{"compound": "In-Zn-O in the amorphous phase (In:Zn at. ratio 1:5)", "system": "Zn atom (bonded to 4 O; 3.87 Å from the defect) at interstitial H (charge -1; as a hydroxyl; nearest metals Zn at 2.4 Å, Zn at 2.4 Å, Zn at 2.4 Å, Zn at 2.6 Å and Zn at 2.7 Å)", "method": "HSE06 on r2SCAN geometries", "remark": "such values missed their lab check; a learned potential made the glass; metals trap two of the electrons, and in HSE06 such forms are almost never as stable as charge +1; includes a lasting rearrangement of the glass", "quadrupole coupling C_Q of ⁶⁷Zn [MHz]": 21.2}
{"compound": "boundary diffusion of Al along the commensurate (coincidence) Rh(111)/3C-SiC(111) interface, Si termination", "system": "4:3 surface unit cells, twist angle 30°, in-plane strain in SiC of 0.7% and 0.7%", "method": "DFT (PBEsol)", "remark": "the same calculation in r2SCAN missed its lab check; an idealized interface", "segregation energy from its most stable site in bulk Rh (negative if bound) [eV]": -0.08}
{"compound": "gas-phase dissociation Cu(nacnac)(NCMe) → Cu(nacnac) + MeCN", "system": "NCMe: acetonitrile, nacnac: N,N'-dimethyl-2,4-pentanediiminato", "method": "B2GP-PLYP-D3(BJ)//ωB97X-D3(BJ)", "remark": "not checked against measurements", "bond dissociation energy at 0 K [eV]": 1.05}
{"compound": "V_Si near the interface of Hf0.5Zr0.5O2-capped SiO2 on Si(001)", "system": "4-fold Si-coordinated site in Si, 1.7 Å away from interface 1, where the upper Si(001) face meets SiO2", "method": "HSE06 hybrid DFT", "remark": "one site in one model; shallow levels aren't counted; includes a wider rearrangement of the stack", "stable charge across the gap of Si [e]": 0.00}
{"compound": "(101)-oriented α-cristobalite SiO2 with a single-silanol surface concentration of 4.9 × 10¹⁴ cm⁻²", "system": "O atom (in C2H3Cl2HfO2; bonded to C and Hf; one of 2 alike) of the adsorbed product of the step O-HfCl3* + AcOH → O-HfCl2(OAc)* + HCl (earlier: HfCl4 binds at O-H and loses Cl as HCl), θ = 0.61 nm⁻²", "method": "r2SCAN on r2SCAN+rVV10 geometries", "remark": "the product may have lower forms", "Bader charge of O (ground state) [e]": -1.23, "Bader charge of O (with the core hole, counting its charge) [e]": -0.70, "adsorbate's gain of Bader electrons with the core hole (which overstates the charge transfer)": 0.14, "range of the initial-state O 1s shifts over the like atoms (highest less lowest) [eV]": 0.24}
{"compound": "alpha-Ga2O3", "space_group": "R-3c", "system": "interstitial Al, charge +3, no free-carrier scattering, 1e20 defects/cm³, averaged over directions", "method": "HSE06 (partly with r2SCAN force constants) + T-matrix and Boltzmann transport", "remark": "the same calculation in r2SCAN missed its lab check on dopants that give free carriers; the defect's scattering is probably a little low", "reduction of the lattice thermal conductivity at 300 K [%]": 25, "added thermal resistivity at 300 K [m K/kW]": 23}
{"compound": "the reaction SiH3N(CH3)2* → SiH2N(CH3)2* + H* on Si-terminated tetragonal MoSi2(112) precovered with 8.1 CO per nm²", "system": "1.24 nm² cell", "method": "r2SCAN+rVV10//rev-vdW-DF2", "remark": "the same calculation in rev-vdW-DF2 missed its lab check on clean surfaces' barriers; the surface itself rearranges; the layer rearranges into a lower form than its reference; the layer has a lower arrangement that the search missed; counts from the reactant's rearranged layer; the top may be too high, as its layer is in a higher form than the reactant's; may include a further rebuilding of the surface; only an estimate, as no saddle converged", "activation barrier from the adsorbed reactant [eV]": 1.07}
{"compound": "HfZrO4", "space_group": "Pc", "system": "W on Hf's site next to interstitial O, polar orthorhombic phase, Hf and Zr in alternate (001) planes, charge +1, spin 1/2, about C1 symmetry, nucleus: O with 1 W at 1.95 Å, 1 O at 1.97 Å and 2 Zr at 2.31 to 2.53 Å, part of the defect and with the most spin", "method": "DD-PBE0 on HSE06 geometries", "remark": "this charge is never the stable one", "isotropic ¹⁷O hyperfine coupling a [MHz]": -45.9, "axial ¹⁷O hyperfine coupling b (A∥ = a + 2b) [MHz]": -96.3, "quadrupole coupling eQVzz/h of ¹⁷O [MHz]": -6.79, "net spin on the atom (in its Voronoi cell) [electrons]": 0.587}
{"compound": "product complex of the gas-phase protolysis Ru(dmpd)2 + HI → Ru(dmpd)I + Hdmpd", "system": "singlet; Hdmpd: 2,4-dimethyl-1,3-pentadiene, dmpd: 2,4-dimethylpentadienyl", "method": "PBE0-D3(BJ)//ωB97X-D3(BJ)", "remark": "not checked against measurements", "enthalpy at 298 K relative to the separated reactants [kJ/mol]": -100.6}
{"compound": "migration of Cl atoms along the symmetric Σ7 [-111] tilt grain boundary on the (321) plane in fcc Rh", "method": "r2SCAN meta-GGA", "remark": "this method missed its lab check", "energy of the substitutional Cl above the most stable state of Cl there [eV]": 0.00, "energy of the pair of substitutional Cl and a vacancy on Rh sites above the most stable state of Cl there [eV]": 0.14, "energy of the Cl interstitial or interstitialcy above the most stable state of Cl there [eV]": 1.40}
{"compound": "ordered AlSb0.5As0.5", "space_group": "P-4m2", "system": "substitutional Ru impurity at the Al site (Ru_Al), ordered phase of the alloy", "method": "r2SCAN+rVV10", "remark": "the spin is unsure", "unpaired electrons (charge +1)": 0.0, "unpaired electrons (charge 0)": 1, "local moment on the Ru atom (charge 0, in its PAW sphere) [μB]": 0.59}
{"compound": "Al3Sc (scandium trialuminide)", "space_group": "Pm-3m", "system": "indium atoms randomly occupying aluminum lattice sites, defect-to-lattice-site ratio 25.0:100, corresponding to 33% of the aluminum positions", "method": "r2SCAN on PBEsol geometries", "rough share of the projected density of states at the Fermi level (on Sc) [%]": 55, "rough share of the projected density of states at the Fermi level (on Al) [%]": 16, "rough share of the projected density of states at the Fermi level (on In) [%]": 30}
{"compound": "aqueous reaction HOOCCOOH + Al(OH)2(NHAl(OH)2(H2O))(H2O) → Al(OH)2(OC(O)(C(O)(OH)))(H2O) + Al(OH)2(NH2)(H2O)", "system": "in pure water, 1 M undissociated molecules, continuum solvation only", "method": "ωB97M-V/SMD//B3LYP-D4", "remark": "checked against only a few measurements", "Gibbs energy of reaction at 25 °C [kJ/mol]": -56.6, "electronic energy of reaction [kJ/mol]": -53.1}
{"compound": "Si3Ge (P-4m2) with Ga on 1.56% of the Ge sites (1.9×10²⁰ cm⁻³)", "system": "ordered alloy, periodic array of neutral dopants, at the undoped r2SCAN lattice, no spin-orbit coupling", "method": "TASK on r2SCAN geometries", "remark": "not checked against measurements", "dopant scattering potential for holes (rms matrix element times cell volume, between states 0.40 Å⁻¹ apart and 0.08 eV from the band edge) [eV Å³]": 220}
{"compound": "metathesis reaction RuF5 + Al(CH3)2Cl → RuClF4 + Al(CH3)2F in the gas phase", "method": "CCSD(T)//ωB97X-D3(BJ)", "remark": "not checked against measurements", "reaction enthalpy at 298 K [kJ/mol]": -95.9}
{"compound": "single Pt adatom at a close-packed step on vicinal Al(100)", "method": "r2SCAN+rVV10", "energy at the step's foot relative to the terrace [eV]": -2.358}
{"compound": "amorphous In-Ga-Zn oxide (In:Ga:Zn = 1:1:2)", "system": "O atom (neighbours Zn at 1.96 Å (which has 4 O), Zn at 1.99 Å (3 O), Zn at 2.05 Å (4 O), In at 2.08 Å (6 O); 2.52 Å from the defect) at an O vacancy with one H 2.1 Å away (charge -1; as H on metal; the missing O was bonded to 2 Ga and 1 Zn; the metals nearest to the vacant site are Ga at 1.4 Å, Ga at 1.4 Å, Zn at 2.1 Å, In at 3.1 Å and Zn at 3.1 Å)", "method": "HSE06 ΔSCF on r2SCAN geometries", "remark": "not checked against measurements; a learned potential made the glass; metals trap two of the electrons, and in HSE06 such forms are almost never as stable as charge +1; without the cell's charged background, about 0.2 eV higher per unit of positive charge", "core-level O 1s binding-energy shift (relative to its element's mean in the defect-free film) [eV]": -1.03}
{"compound": "In-Ga-O in the amorphous phase (In:Ga at. ratio 1:2)", "system": "In atom (bonded to 6 O at 2.09 to 2.62 Å), undefected host, quenched structure no. 3", "method": "r2SCAN with semicore states", "remark": "such values missed their lab check, which had only other elements; a learned potential made the glass", "quadrupole coupling C_Q of ¹¹⁵In [MHz]": 300}
{"compound": "ferroelectric orthorhombic hafnium oxide", "system": "defect pair of a substitutional Ta impurity at the Hf site and a substitutional N impurity at the O site (Ta_Hf–N_O), charge +1, spin 1/2, on the O site with 3 Hf at a mean 2.10 Å, about C1 symmetry, nucleus: Hf with 6 O at 2.03 to 2.24 Å and 1 N at 2.26 Å, 2.26 Å from the atom with the most spin", "method": "HSE06 hybrid DFT", "remark": "hardly checked against measurements for such a metal; the electron may be partly the host's own; the isotropic part lacks core polarization", "principal ¹⁷⁷Hf hyperfine value (smallest in size) [MHz]": -17.1, "principal ¹⁷⁷Hf hyperfine value (middle in size) [MHz]": -17.2, "principal ¹⁷⁷Hf hyperfine value (largest in size) [MHz]": -18.3}
{"compound": "single O vacancy in the near-interface region of an amorphous SiO2/(-201)-oriented β-Ga2O3 structure", "system": "3.7 Å from interface 1 on the β-Ga2O3 side, 3-fold Ga-coordinated site", "method": "HISS", "remark": "one site in one model; a metastable level in HSE06; a nearby site is lower; a lower state of another sort isn't counted; not converged with the cell's size; the same calculation in HSE06 missed its lab check", "transition level above valence band of β-Ga2O3 (+2/+1) [eV]": 3.58}
{"compound": "Si on Ga's site with added H near the interface of Si3N4 on the polar faces of GaN", "system": "5.9 Å from the Si3N4/Ga-face GaN(0001) interface (interface 1), on the GaN side", "method": "r2SCAN meta-GGA", "remark": "one site in one model; the passivant doesn't stay bonded at the defect; the same calculation in HSE06 missed its lab check", "transition level above valence band of GaN (+2/0) [eV]": 1.84}
{"compound": "AlAs (aluminum arsenide)", "system": "defect pair of an interstitial H atom and a substitutional Si impurity at the Al site (H_i–Si_Al), in the q = 0 charge state", "method": "r2SCAN meta-GGA", "remark": "such values missed their lab check, which had only other elements; one k-point can split like atoms by about 0.3 eV", "initial-state Al 2p binding-energy shift from the perfect crystal (mean over 3 atoms 3.0 Å from the defect's centre) [eV]": 0.00, "initial-state Al 2p binding-energy shift from the perfect crystal (mean over 4 atoms 4.3 Å from the defect's centre) [eV]": 0.06, "initial-state Al 2p binding-energy shift from the perfect crystal (mean over 3 atoms 5.2 Å from the defect's centre) [eV]": -0.07}
{"compound": "interstitial Hf in amorphous W64B20N16", "system": "inserted into the largest voids, then relaxed, average over sites", "method": "r2SCAN meta-GGA", "remark": "a learned potential made the glass", "Bader charge of Hf (at the easiest hop's saddle) [e]": 1.71, "Bader volume of Hf (at the easiest hop's saddle) [Å³]": 12.6, "magnetic moment of Hf (at the easiest hop's saddle) [μB]": 0, "distance from Hf to its nearest atom (at the easiest hop's saddle) [Å]": 2.08}
{"compound": "interstitial Co in amorphous ZrO2", "system": "q = +3, EF = Eg/2 above the VBM, average of the lowest-energy sites of all cells", "method": "HSE06 on r2SCAN geometries", "remark": "not checked against measurements; a learned potential made the glass", "solution energy (against a free Co atom) [eV]": -3.65}